Simulation summary

compound, space group, theory, remark, result
RuWO5, C2/c, PBEsol, without LO-TO splitting, highest Γ-point phonon frequency 888 cm^-1
AlRbPH, P6_3mc, revTPSS, -, harmonic mean of the directional hole effective masses 0.506 m_e